Simulation summary

Al₉InNi₆Tb₂ (space group P6/mmm), element: In
functional: r2SCAN, harmonic
one-dimensional root-mean-square displacement of indium at 298 K from r2SCAN: 0.088 Å